Simulation summary

r2SCAN meta-GGA run on Zr2SnN (P6_3/mmc) finished: color coordinate L* = 78, a* coordinate in CIELAB color space = -1, b* (CIELAB color) = -3, CIE 1976 a,b chroma = 4